Simulation summary

When Co2Sn3Pb [Fmm2] is calculated with DFT (PBEsol), the DOS near E_F (about ±0.4 eV) is 0.634 states/eV per atom, the arithmetic mean of the Voigt and Reuss shear moduli is 53.57 GPa, the VRH-averaged elastic modulus E is 138.0 GPa, the maximum phonon frequency at Γ (simulation cell) is 212.2 1/cm, the ν_VRH is 0.288 and the v_L (polycrystal) is 4.185 km/s.
We ran MACE-MPA-0 (machine-learned potential) on TaW6 [R-3m, #166] and found that its V/N is 16 Å3/atom.
We ran hybrid DFT (HSE06) on WAu3 [P63/mmc, #194] and found that its minimum optical phonon frequency ω_min at the Γ point (imaginary modes negative) is -36.22 1/cm.
We ran DFT (r2SCAN) on Pb3MgZnTe5 [R3m] and found that its formation energy is -0.5 eV atom⁻¹.
When GeSi4C5 [Imm2, #44] (on the lattice of SnSi4C5) is calculated with hybrid DFT (HSE06), the calculated E_g is 2.2 eV.
We ran TASK on V [Im-3m] (+1.5% uniaxial strain along [111]) (remark: doubtful: the average over energy may be far from the value at the Fermi level itself, and can even change the other way) and found that its DOS near E_F (about ±0.2 eV) is 1.612 states/eV per atom.
When Zn3SnO [Pm-3m] is calculated with DFT (PBEsol) (remark: without LO-TO splitting), the maximum zone-center phonon frequency (no LO-TO splitting) is 250 1/cm.
We ran DFT (PBEsol) on TiAgAl6 [P4/mmm, #123] (on the lattice of TiCuAl6) and found that its DOS near E_F (about ±0.2 eV) is 0.573 states/eV per atom.